lead(II) sulfite(010) (P2$_1$/m), film thickness 10.8 Å by LAK (remark: doubtful: it includes the strain energy of another functional's geometry) → specific surface energy 0.50 J m⁻²